Simulation summary

crystal & case & functional & remark & result \\
\hline
elementary step CH$_{3}$CHCH* + * → CH$_{3}$CCH* + H* on CoSi$_{2}$(111) with Si termination & - & r2SCAN+rVV10//rev-vdW-DF2 & the same calculation in rev-vdW-DF2 missed its lab check & activation energy (E$_{a}$) relative to the adsorbed reactant state 0.94 eV \\
splitting of COOH* into CO* + OH* on the mixed aluminum/cobalt-terminated CoAl(110) surface & - & harmonic transition-state theory on optB88-vdW//rev-vdW-DF2 & the same calculation in rev-vdW-DF2 missed its lab check on barriers & log10 of the forward rate coefficient in s⁻¹ at 200 °C 9.0; log10 of the forward rate coefficient in s⁻¹ at 300 °C 9.7; log10 of the forward rate coefficient in s⁻¹ at 400 °C 10.3; log10 of the site-normalized backward rate constant in s⁻¹ at unit coverages, 300 °C -3.1 \\
L12 Al$_{3}$Sc(111)/L12 Al$_{3}$Sc(111) interface with 11.5 × 10¹⁴ Cl atoms/cm² & bottom-to-top order, close-packed directions parallel, both leads aligned & RPBE & the same calculation in r2SCAN missed its lab check; an idealized interface; the parted faces rebuild; a small or negative work is unsure; a lower structure may exist & work of separation at the weakest cut -0.09 J/m2 \\
fourth transition state in the aqueous cleavage of the Sn-O bond of Sn(CH3)(OH)2-OSn(OH)2CH3 (a cluster model of a tin-oxo resist) by HF2⁻ & 3 further explicit waters, etchant at 1 mol/L, a path on which the metal first binds the new group; at this point: Sn-O breaks & B3LYP-D4/C-PCM & - & Sn-O bond distance (bond to the leaving group) 2.775 angstrom; modulus of the imaginary frequency ω$_{i}$ 51 cm^-1 \\
low-density a-InGaZnO$_{4}$ (ρ = 4.75 g/cm³) & Ga atom (bonded to 4 O; 3.24 Å from the defect) at an O vacancy (charge 0; the missing O was bonded to 3 In; nearest metals In at 1.8 Å, In at 1.9 Å, In at 2.3 Å, Ga at 3.2 Å and Zn at 3.6 Å) & r²SCAN & such values missed their lab check; a learned potential made the glass & ⁷¹Ga quadrupolar coupling constant C_Q 18.6 MHz; electric-field-gradient (EFG) asymmetry η 0.69 \\
α-GaN & vanadium incorporated on the Ga sublattice, using elemental reference phases for the atomic chemical potentials & rev-vdW-DF2 with HSE06 band edges & not checked against measurements & formation energy ΔE$_{f}$ with the Fermi level at the center of the bandgap -0.13 eV; defect charge state q (E$_{F}$ at midgap) 1 e \\
gaseous GeH3(OSiMe3)⁻ & doublet, anion of: (trimethylsiloxy)germane & ωB97X-D3(BJ) & the ion is at best metastable & shortest distance from the central germanium atom to a ligand hydrogen atom 1.564 angstrom; longest Ge(center)–H(ligand) distance 1.665 angstrom; Ge-O internuclear distance 2.052 angstrom; smallest H–Ge–H bond angle 98 °; largest H–Ge–H bond angle 105 °; min ∠H-Ge-O 92 ° \\
polar o-phase HfO$_{2}$ with Zr replacing 50% of the cations plane by plane, in adjacent cation planes normal to its b axis & zero stress, Hf$_{16}$Zr$_{16}$O$_{64}$ supercell, single domain, axis 1 ∥ long axis, axis 3 ∥ P (fluorite reference) & r2SCAN+rVV10 & not checked against measurements & second-order elastic constant C44 93 GPa; second-order elastic constant C55 95 GPa; second-order elastic constant C66 135 GPa \\